First-principles data

Crystal & Symmetry & Functional & Remark & Bulk modulus [GPa] & expt. \\
\hline
I4BrCl & C2 & PET-OMat-S+D3(BJ) (machine-learned potential) & doubtful: it relaxed to a cell whose proportions differ from the given one's by over 8% & 9 & - \\
Ca2Co3Cu & R-3m & MACE-MPA-0 (machine-learned potential) & - & 83 & - \\
Au4 Hf1 Mn1 & C2/m & PET-OMat-S (machine-learned potential) & - & 135 & - \\
Cd1 Ga1 Sc1 & P-6m2 & PBEsol & - & 83 & - \\
Hf2 O8 Si1 Sn1 & Cmmm & PBEsol & - & 226 & - \\
Al3 Cu2 Nb1 & P4/mmm & PBEsol & - & 140 & - \\
Cu1 Ni1 Te1 & F-43m & SevenNet-l3i5 (machine-learned potential) & - & 96 & - \\
Au1 Hf4 Ir1 & P4/mmm & HSE06 & - & 152 & - \\
chalcopyrite AgInS2 & I-42d & PET-OMAD-S (machine-learned potential) & - & 61 & bulk modulus = 54.1 GPa (chalcopyrite) \\
InGa5P3As3 & P3m1 & MACE-MPA-0 (machine-learned potential) & - & 68 & - \\
Al1 As4 In4 P1 & Imm2 & PBEsol & - & 61 & - \\
N1 Nb1 Ta1 & P31m & PBEsol & - & 290 & - \\
Rh3CuAl4 & P4/mmm & MACE-MPA-0 (machine-learned potential) & - & 178 & - \\
Al1 As4 Ga3 In1 P1 & Cm & PET-OMAD-S (machine-learned potential) & - & 64 & - \\
Al2 Ga2 S2 Se1 Te3 & P1 & PBEsol & - & 27 & - \\
Mn3 Pd2 & P4/mmm & r2SCAN & not the ground state; doubtful: it relaxed to a cell whose proportions differ from the given one's by over 8% & 124 & - \\
Nb1 Ta1 Zr1 & I4mm & PET-OMat-S (machine-learned potential) & - & 126 & - \\
CsKLi2Te2 & P-3m1 & PBEsol & - & 19 & - \\
PdAg & Pmmn & r2SCAN & - & 141 & - \\
As2 Mo1 & C2/m & PBEsol & - & 156 & - \\
Be2 Hg1 Mg1 Te4 & P-42m & HSE06 & - & 48 & - \\
Ca2 Ni3 & P-3m1 & PBEsol & - & 43 & - \\
Cu1 Ga2 Li1 S1 Se3 & P1 & SevenNet-0 (machine-learned potential) & - & 46 & - \\
As1 O6 Sb1 Sc2 & R3m & MACE-MPA-0 (machine-learned potential) & - & 83 & - \\
Cd1 Mg1 Se2 Te4 Zn4 & C222 & PBEsol & - & 49 & - \\
Au1 Rh1 Te2 & R-3m & MACE-MPA-0 (machine-learned potential) & - & 71 & - \\
Li2 Mg1 Te4 Th1 & P2/m & PBEsol & - & 35 & - \\
Sc2ZnGa & P4/mmm & PET-OMAD-S (machine-learned potential) & - & 80 & - \\
B6 Nb1 W2 & R-3m & HSE06 & - & 325 & - \\
La1 Si1 Zn1 & P6_3/mmc & PET-OMat-S (machine-learned potential) & - & 74 & - \\
Ba1 O3 Sr2 & Immm & MACE-MPA-0 (machine-learned potential) & - & 78 & - \\
Se3 Sn1 Te3 Zr2 & P3m1 & r2SCAN+rVV10 & - & 29 & - \\